Simulation summary

Crystal, Space group, System, Theory, Remark, Result, experimental value
Co6Mg3Al2Si, Immm, at 1.5 GPa, DFT (LDA), -, electronic density of states near the Fermi level (within about 0.4 eV) 0.723 states/eV per atom, -
V2RbS2O, "P4/mmm, No. 123", -, r²SCAN+D3(BJ)-ATM, -, electronic density of states near the Fermi level (within about 0.4 eV) 0.294 states/eV per atom; largest atomic spin magnetic moment 1.708 μ_B, -
Fe8Nb3Ta, "R3m, No. 160", FM, DFT-HSE06, -, electronic density of states near the Fermi level (within about 0.4 eV) 0.548 states/eV per atom; spin polarization P close to the Fermi level 56.45 %; largest atomic spin magnetic moment 3.129 μ_B, -
NiZrGe, "Pnma, No. 62", uniaxial strain ε = +1% along [010], DFT-PBEsol, -, electronic density of states near the Fermi level (within about 0.4 eV) 0.500 states/eV per atom; elastic strain energy 0.872 meV atom⁻¹; axial stress under uniaxial loading (tensile positive) 1.768 GPa, -
Co8Ta, "I4/mmm, No. 139", ISPIN = 1, DFT-PBEsol, -, electronic density of states near the Fermi level (within about 0.4 eV) 1.964 states/eV per atom; E − E(FM start) 85.42 meV per Co atom, -
Sn2TaZrS8, "P2/m, No. 10", -, DFT (LDA), -, electronic density of states near the Fermi level (within about 0.4 eV) 0.223 states/eV per atom, -
SrMn2Al9, P6/mmm, -, DFT (LDA), -, electronic density of states near the Fermi level (within about 0.4 eV) 0.561 states/eV per atom; spin polarization P close to the Fermi level -22.32 %; largest atomic spin magnetic moment 1.154 μ_B, -
RhNiMnTa, "I-4m2, No. 119", "ε = +1.5% along [001], all other strain components zero", DFT-HSE06, doubtful: it relaxed to a cell whose proportions differ from the given one's by over 8%, electronic density of states near the Fermi level (within about 0.4 eV) 0.329 states/eV per atom; largest atomic spin magnetic moment 4.276 μ_B; elastic strain energy 3.183 meV atom⁻¹; axial stress under uniaxial loading (tensile positive) 4.810 GPa, -
Al3Co2Cu, "I4/mmm, No. 139", -, DFT-HSE06, -, electronic density of states near the Fermi level (within about 0.4 eV) 0.307 states/eV per atom, -
PdTa3Si3, "C2/m, No. 12", -, DFT-PBEsol, "doubtful: the average over energy may be far from the value at the Fermi level itself, and can even change the other way", electronic density of states near the Fermi level (within about 0.4 eV) 0.409 states/eV per atom, -
Fe3Ti3CN5, "P3m1, No. 156", same cell size and shape as Ti3Al3CN5, OFR2, -, electronic density of states near the Fermi level (within about 0.4 eV) 0.595 states/eV per atom; spin polarization P close to the Fermi level -45.17 %; largest atomic spin magnetic moment 3.365 μ_B, -
NbTiS4, "C2/m, No. 12", -, DFT-PBEsol, -, electronic density of states near the Fermi level (within about 0.4 eV) 0.359 states/eV per atom, -
AuCu2Ba4, "P1, No. 1", ordered Cm structure, DFT-r2SCAN, -, electronic density of states near the Fermi level (within about 0.4 eV) 0.801 states/eV per atom; energy relative to the ordered C2/m structure -15.42 meV atom⁻¹, -
Al4Ru2Ni4Co, "P3m1, No. 156", under +2.25% shear between [11-20] and [1-100], DFT-r2SCAN, -, electronic density of states near the Fermi level (within about 0.4 eV) 0.657 states/eV per atom; spin polarization P close to the Fermi level -28.76 %; largest atomic spin magnetic moment 1.163 μ_B, -
Al7P2As3Bi2, "R3m, No. 160", -0.8% isotropic strain within the (0001) plane, SG4, -, electronic density of states near the Fermi level (within about 0.4 eV) 0.110 states/eV per atom; elastic strain energy 1.340 meV atom⁻¹; ⟨σ∥⟩ (tension positive) -1.022 GPa, -
Ir2ZrSiGe, "I4mm, No. 107", uniaxial strain ε = -3% along [001], SOGGA11, -, electronic density of states near the Fermi level (within about 0.4 eV) 0.391 states/eV per atom; elastic strain energy 12.58 meV atom⁻¹; axial stress under uniaxial loading (tensile positive) -8.109 GPa, -
Pb3CdSe4, I4/mmm, I4mm order, DFT-r2SCAN, -, electronic density of states near the Fermi level (within about 0.4 eV) 0.049 states/eV per atom; energy relative to the ordered P4/mmm structure 3.817 meV atom⁻¹, -
Ni4Au2CuAgPb8, C2/m, at 2 GPa, DFT-r2SCAN, -, electronic density of states near the Fermi level (within about 0.4 eV) 0.522 states/eV per atom, -
Sn5GaMn6Zr, "P-6m2, No. 187", -, DFT-r2SCAN, -, electronic density of states near the Fermi level (within about 0.4 eV) 0.656 states/eV per atom; spin polarization P close to the Fermi level -37.17 %; Hill-averaged shear modulus GH 54.88 GPa; modulus of elasticity (Hill average) 132.5 GPa; stiffness matrix element C11 145.7 GPa; stiffness matrix element C12 34.05 GPa, -
InCdAu6Sc8, "C2/m, No. 12", -, rMS-RPBEl, -, electronic density of states near the Fermi level (within about 0.4 eV) 0.716 states/eV per atom, -
NbMo3Se6Te2, P3m1, +0.8% biaxial strain in the (0001) plane, rev-vdW-DF2, "doubtful: the average over energy may be far from the value at the Fermi level itself, and can even change the other way", electronic density of states near the Fermi level (within about 0.4 eV) 0.266 states/eV per atom, -
ScBi4Se7, P-3m1, -, DFT-HSE06, -, electronic density of states near the Fermi level (within about 0.4 eV) 0.416 states/eV per atom, -
Al8Cu3Ti, "C222, No. 21", external pressure of 12 GPa, LAK, -, electronic density of states near the Fermi level (within about 0.4 eV) 0.336 states/eV per atom, -
Ni7PdSi8, "Cm, No. 8", -, DFT (LDA), -, electronic density of states near the Fermi level (within about 0.4 eV) 0.291 states/eV per atom, -
SnCd6S3Se4, "Cm, No. 8", -, r²SCAN-L, -, electronic density of states near the Fermi level (within about 0.4 eV) 0.055 states/eV per atom, -
C14H4Te12, "P-1, No. 2", external pressure of 3 GPa, rVV10, -, electronic density of states near the Fermi level (within about 0.4 eV) 0.127 states/eV per atom, -
AlMn5Pt6, "C2/m, No. 12", -, DFT-HSE06, not the ground state, electronic density of states near the Fermi level (within about 0.4 eV) 0.332 states/eV per atom; spin polarization P close to the Fermi level -20.08 %; largest atomic spin magnetic moment 4.272 μ_B, -
Mn3Se4, "P63/m, No. 176", FM, MS0, -, electronic density of states near the Fermi level (within about 0.4 eV) 0.409 states/eV per atom; spin polarization P close to the Fermi level 97.41 %; largest atomic spin magnetic moment 4.209 μ_B, -
PbY4PTe2, "Imma, No. 74", -, HSE03, -, electronic density of states near the Fermi level (within about 0.4 eV) 0.247 states/eV per atom, -
Fe2InSi, P4/mmm, no spin, DFT-PBEsol, "doubtful: the average over energy may be far from the value at the Fermi level itself, and can even change the other way", electronic density of states near the Fermi level (within about 0.4 eV) 1.193 states/eV per atom, -
neptunium diarsenide (NpAs2), "Cmce, No. 64", -, DFT-r2SCAN, -, electronic density of states near the Fermi level (within about 0.4 eV) 0.723 states/eV per atom; spin polarization P close to the Fermi level 73.49 %; largest atomic spin magnetic moment 3.488 μ_B, "NpAs2 (ZrSiS type, P4/nmm): ordered moment = 1.45 μB (for Np)"
triuranium octoxide (U3O8), "Cmmm, No. 65", +0.75% isotropic strain within the (010) plane, PBEsol+U, doubtful, electronic density of states near the Fermi level (within about 0.4 eV) 0.327 states/eV per atom; spin polarization P close to the Fermi level 97.70 %, -